Calculated properties

Q: What does TPSS give for TiRuO4 (P21/c) (+3.38% shear strain between [001] and [010])?
A: The density of states within about 0.4 eV of the Fermi energy is 0.533 states/eV per atom, the DOS spin polarization near EF is -28.31 % and the maximum local spin moment is 0.848 μB.

Task: estimate the DFT (r2SCAN) result for CrWN2 (#194) (remark: doubtful).
Answer: density of states within about 0.4 eV of the Fermi energy 0.585 states/eV per atom

Q: What does LAK give for InB5N6 (P-6m2) (remark: doubtful)?
A: The density of states within about 0.4 eV of the Fermi energy is 0.076 states/eV per atom.

Q: What does PW91 give for NbSn3S8 (R-3m) (remark: doubtful)?
A: The density of states within about 0.4 eV of the Fermi energy is 0.306 states/eV per atom.

Task: estimate the DFT-PBE result for LuAu3Al7 (#167) (-1% uniaxial strain along [11-20]).
Answer: density of states within about 0.4 eV of the Fermi energy 0.196 states/eV per atom, strain energy per atom 0.722 meV per atom and longitudinal stress in uniaxial tension (+) or compression (−) -1.320 GPa

Task: estimate the SCAN result for orthorhombic TiNiSi (at 9 GPa).
Answer: density of states within about 0.4 eV of the Fermi energy 0.447 states/eV per atom

Task: estimate the WC result for orthorhombic dicobalt silicide (no spin).
Answer: density of states within about 0.4 eV of the Fermi energy 1.038 states/eV per atom

Q: What does WC give for Ba5Bi3 (P63/mcm) (remark: doubtful)?
A: The density of states within about 0.4 eV of the Fermi energy is 0.373 states/eV per atom.

Task: estimate the DFT-PBEsol result for WTiC2 (#156).
Answer: density of states within about 0.4 eV of the Fermi energy 0.524 states/eV per atom

Q: What does DFT (r2SCAN) give for TaTe2 (tantalum ditelluride) (#62)?
A: The density of states within about 0.4 eV of the Fermi energy is 0.495 states/eV per atom.

Q: What does DFT (r2SCAN) give for HfNb2Mo3N6 (P3m1) (-3% uniaxial strain along [1-100])?
A: The density of states within about 0.4 eV of the Fermi energy is 0.366 states/eV per atom, the strain energy per atom is 12.56 meV per atom and the longitudinal stress in uniaxial tension (+) or compression (−) is -13.35 GPa.

Task: estimate the DFT-PBE result for V5NbC3N3 (#156).
Answer: density of states within about 0.4 eV of the Fermi energy 0.554 states/eV per atom

Q: What does DFT (LDA) give for ZrTi6PtSi8 (Pm) (at 7.5 GPa)?
A: The density of states within about 0.4 eV of the Fermi energy is 0.504 states/eV per atom.

Task: estimate the DFT-PBE result for TiMn2 (#194).
Answer: density of states within about 0.4 eV of the Fermi energy 1.255 states/eV per atom, DOS spin polarization near EF 11.59 % and maximum local spin moment 0.750 μB

Q: What does optB88-vdW give for VReS4 (#164)?
A: The density of states within about 0.4 eV of the Fermi energy is 0.725 states/eV per atom, the DOS spin polarization near EF is -4.47 % and the maximum local spin moment is 0.377 μB.

Q: What does vdW-DF-C09 give for Mo3VSe4Te4 (Cm) (+1% uniaxial strain along [100])?
A: The density of states within about 0.4 eV of the Fermi energy is 0.465 states/eV per atom.

Q: What does DFT-PBE give for Nb2TiVO8 (#12) (+1.5% shear strain between [010] and [001])?
A: The density of states within about 0.4 eV of the Fermi energy is 0.478 states/eV per atom, the DOS spin polarization near EF is 56.73 %, the maximum local spin moment is 1.793 μB, the strain energy per atom is 0.750 meV per atom and the shearing stress (τ) is 1.422 GPa.

Task: estimate the r²SCAN+SOC result for WMo3N4 (#186) (at 7.5 GPa).
Answer: density of states within about 0.4 eV of the Fermi energy 0.365 states/eV per atom

Task: estimate the DFT-PBEsol result for AuAg2Cu2In7 (#3) (at 4 GPa).
Answer: density of states within about 0.4 eV of the Fermi energy 0.346 states/eV per atom

Q: What does RPBE give for Ta3VSe10 (#8)?
A: The density of states within about 0.4 eV of the Fermi energy is 0.496 states/eV per atom.

Task: estimate the DFT (LDA) result for HfPb5C3Ge3 (#156).
Answer: density of states within about 0.4 eV of the Fermi energy 0.482 states/eV per atom

Task: estimate the DFT-PBE result for NiPtCd2Al8 (#10) (-0.75% biaxial strain in the (001) plane).
Answer: density of states within about 0.4 eV of the Fermi energy 0.304 states/eV per atom

Q: What does DFT (r2SCAN) give for TaNb2C3 (C2/m) (C2/m order with 44% unlike pairs)?
A: The density of states within about 0.4 eV of the Fermi energy is 0.397 states/eV per atom.

Q: What does optB86b-vdW give for W3NbS4Te4 (#6) (+2.4% biaxial strain in the (010) plane, other dimensions held)?
A: The density of states within about 0.4 eV of the Fermi energy is 0.372 states/eV per atom.

Q: What does DFT (LDA) give for CoZn5O6 (P3m1) (remark: doubtful)?
A: The density of states within about 0.4 eV of the Fermi energy is 0.221 states/eV per atom and the DOS spin polarization near EF is -84.89 %.

Task: estimate the DFT-PBEsol result for TaMo3As4 (#187).
Answer: density of states within about 0.4 eV of the Fermi energy 0.443 states/eV per atom

Task: estimate the PBE+D3(BJ) result for AlB2Sb3 (#187).
Answer: density of states within about 0.4 eV of the Fermi energy 0.331 states/eV per atom

Task: estimate the DFT (LDA) result for TaMo5N6 (C2/m).
Answer: density of states within about 0.4 eV of the Fermi energy 0.409 states/eV per atom

Q: What does DFT-PBE give for TaNb5As3P3 (Cm) (+3.6% shear strain between [010] and [001])?
A: The density of states within about 0.4 eV of the Fermi energy is 0.286 states/eV per atom.

Task: estimate the DFT-PBEsol result for RuCu9Al2 (#164) (at 7.5 GPa).
Answer: density of states within about 0.4 eV of the Fermi energy 0.460 states/eV per atom

Task: estimate the DFT-PBEsol result for TiCrAlC (#164) (P3m1 order with 17% unlike pairs).
Answer: density of states within about 0.4 eV of the Fermi energy 0.689 states/eV per atom and ΔE relative to the P63mc configuration 34.66 meV per atom

Q: What does DFT (LDA) give for ReNiP (#62) (on the lattice of MnNiP)?
A: The density of states within about 0.4 eV of the Fermi energy is 0.565 states/eV per atom.